DFT results

BaNaSF in P4/nmm by HSE06 => calculated band gap 4.3 eV
orthorhombic CoSeBr in Pmmn, two-dimensional structure, 1 layer by TASK => calculated band gap 0.0 eV
TaW in P-1, (100) surface, 10.5 Å film by r2SCAN+rVV10 => calculated band gap 0.0 eV
monoclinic FeCo₄Ni₈ intermetallic in C2/m, (110)-oriented surface, 9.5 Å film by HSE06 => calculated band gap 0.0 eV
orthorhombic Mg₂InY₃Zn₃ intermetallic in Amm2 by r2SCAN => calculated band gap 0.0 eV
monoclinic scandium palladium germanide Sc₃PdGe₃ in C2/m by HSE06 => calculated band gap 0.0 eV
tetragonal TlHBr₂(100) slab in I4/mcm, 3.7 Å film by HSE06 => calculated band gap 4.0 eV
AgCuSn in F-43m, (110) surface, 8.6 Å film by HSE12s => calculated band gap 0.0 eV
orthorhombic magnesium indium bromide MgInBr₃ in Pnma by HSE06 => calculated band gap 2.8 eV
MgAg2Zn in P4/mmm by WC => calculated band gap 0.0 eV
Tl2NiBr4 in P4/mmm by PBEsol (remark: doubtful: two programs disagree under PBEsol) => calculated band gap 0.3 eV
orthorhombic MoCo₂ intermetallic in Cmcm, (001)-oriented surface, 4.1 Å film by PBEsol+SOC => calculated band gap 0.0 eV
orthorhombic cadmium mercury telluride Cd₂HgTe₃(010) slab in Imm2, 6.9 Å film by HSE06 => calculated band gap 1.8 eV
tetragonal Ti₃NbFe₂ intermetallic in P4/mmm, (110)-oriented surface, 6.2 Å film by LDA => calculated band gap 0.0 eV
FeNi2 in Cmcm by HSE06 => calculated band gap 0.0 eV
rhombohedral BaMg₂Ag₄Zn intermetallic in R-3m by r2SCAN => calculated band gap 0.0 eV
monoclinic NbW₂Mo₈ intermetallic in C2/m, (100)-oriented surface, 16.8 Å film by r2SCAN => calculated band gap 0.0 eV
trigonal BaPdSbO₆(11-20) slab in P312, 5.3 Å film by BLYP => calculated band gap 0.0 eV
trigonal YPd₂ZnGa₂ intermetallic in P-3m1, (10-10)-oriented surface, 11.0 Å film by HSE06 => calculated band gap 0.0 eV
ScZrIn intermetallic, (100) thin film, about 8 Å thick, with Ga for the outermost In by HSE06 => calculated band gap 0.0 eV
rhombohedral Co₃Al₄ intermetallic in R-3m, (0001)-oriented surface, 19.2 Å film by HSE03 => calculated band gap 0.0 eV
tetragonal Fe₁₃CoIr₂ intermetallic in P4/mmm by PBEsol+DMFT => calculated band gap 0.0 eV
trigonal platinum palladium telluride Pt₂PdTe₆(10-10) slab in P-31m, 12.1 Å film by HSE12s => calculated band gap 0.0 eV
BaCaZn intermetallic, (110) thin film, about 11 Å thick, with La for the outermost Ba by HSE06 => calculated band gap 0.0 eV